In experiments on Na4CoO4 (triclinic, P-1), the density is 2.87 g/cm³ (directly measured, not X-ray density). When orthorhombic Na4CoO4 (No. 19) is calculated with DFT-r2SCAN, the density is 3.12 g/cm³, the energy above competing phases is 35 meV/atom and the cohesive energy is 3.75 eV/atom.
When orthorhombic NO2I (No. 59) is calculated with r2SCAN+D4, the density is 3.25 g/cm³ and the energy above competing phases is 163 meV/atom.
As measured, ZnIn2S4 (layered hexagonal) has a density of 4.38 g/cm³. When hexagonal ZIS (No. 164) is calculated with r2SCAN+rVV10, the density is 4.35 g/cm³, the energy above competing phases is 83 meV/atom and the cohesive energy is 3.51 eV/atom.
When BaMnFe4O8 (P-31m) is calculated with r2SCAN+U, the density is 4.95 g/cm³ and the energy above competing phases is 19 meV/atom.
We ran DFT-r2SCAN on monoclinic mercury(II) molybdate (HgMoO4) (No. 15) and found that its density is 7.24 g/cm³, its energy above competing phases is -63 meV/atom and its cohesive energy is 4.49 eV/atom.
We ran rev-vdW-DF2 on tetragonal praseodymium oxyiodide (PrOI) (No. 129) and found that its density is 6.09 g/cm³ and its energy above competing phases is -146 meV/atom.
When rhombohedral InTaF6 (No. 148) is calculated with DFT-r2SCAN, the density is 5.23 g/cm³ and the cohesive energy is 5.09 eV/atom.
We ran r2SCAN+rVV10 on monoclinic Pr2BC (No. 12) and found that its density is 5.63 g/cm³, its energy above competing phases is -12 meV/atom and its states at Fermi level is 0.61 per eV per atom.
We ran DFT-r2SCAN on Li3Sb5O13 (P1) and found that its density is 5.09 g/cm³, its energy above competing phases is 46 meV/atom and its cohesive energy is 4.30 eV/atom.
We ran DFT-r2SCAN on rhombohedral Ba2Ag9Al8 (No. 166) and found that its density is 6.51 g/cm³, its energy above competing phases is 32 meV/atom, its cohesive energy is 3.27 eV/atom and its states at Fermi level is 0.36 per eV per atom.
When orthorhombic HgCoMn2Se4 (No. 31) is calculated with DFT-r2SCAN, the density is 5.68 g/cm³, the energy above competing phases is 12 meV/atom and the cohesive energy is 3.32 eV/atom.
We ran r2SCAN+rVV10 on monoclinic Mo2TcO8 (No. 12) and found that its density is 4.77 g/cm³ and its cohesive energy is 5.72 eV/atom.
We ran r2SCAN+U+rVV10 on triclinic NiV(OH)6 (No. 1) and found that its density is 3.53 g/cm³ and its energy above competing phases is 28 meV/atom.
When tetragonal SrFe2P2 (No. 139) is calculated with r2SCAN+rVV10, the density is 4.98 g/cm³, the energy above competing phases is -83 meV/atom, the cohesive energy is 4.57 eV/atom and the states at Fermi level is 0.14 per eV per atom.
When orthorhombic rubidium monophosphide (RbP) (No. 19) is calculated with LAK, the density is 3.10 g/cm³ and the energy above competing phases is 9 meV/atom.
When rhombohedral LiPbF3 (No. 148) is calculated with r2SCAN+rVV10, the density is 5.93 g/cm³, the energy above competing phases is 175 meV/atom and the cohesive energy is 4.14 eV/atom.
As measured, CsCl (Pm-3m) has a cohesive energy of 649 kJ/mol (enthalpy of atomization). As measured, CsCl (cubic, Pm-3m) has a density of 3.97 g/cm³. We ran r2SCAN+rVV10 on hexagonal cesium chloride (CsCl) (No. 187) and found that its density is 3.37 g/cm³, its energy above competing phases is 43 meV/atom and its cohesive energy is 3.34 eV/atom.
When SiS2 (Ibam) is measured, the density is 2020 kg/m³ (298 K) and the cohesive energy is 4.21 eV per atom (heats of formation). When trigonal silicon disulfide (SiS2) (No. 152) is calculated with r2SCAN+rVV10, the density is 2.41 g/cm³, the energy above competing phases is 119 meV/atom and the cohesive energy is 4.29 eV/atom.
When Pb3Nb4O13 (R3m) is calculated with r2SCAN+rVV10, the density is 6.75 g/cm³, the energy above competing phases is 17 meV/atom and the cohesive energy is 6.18 eV/atom.
When tetragonal Ca2MnFeSn2 (No. 115) is calculated with DFT-r2SCAN, the density is 4.83 g/cm³, the energy above competing phases is 131 meV/atom, the cohesive energy is 3.49 eV/atom and the states at Fermi level is 0.33 per eV per atom.
We ran r2SCAN+rVV10 on K2CrP2 (Ibam) and found that its density is 2.40 g/cm³, its energy above competing phases is 27 meV/atom and its cohesive energy is 3.02 eV/atom.
We ran DFT-PBEsol on rhombohedral Cs3AuSe2 (No. 167) and found that its density is 4.89 g/cm³.
We ran DFT-r2SCAN on VWRe2B4 (Pmm2) and found that its density is 13.78 g/cm³, its energy above competing phases is 114 meV/atom, its cohesive energy is 6.98 eV/atom and its states at Fermi level is 0.40 per eV per atom.
We ran DFT-r2SCAN on monoclinic Na2Zr2O5 (No. 15) and found that its density is 4.01 g/cm³, its energy above competing phases is 110 meV/atom and its cohesive energy is 6.09 eV/atom.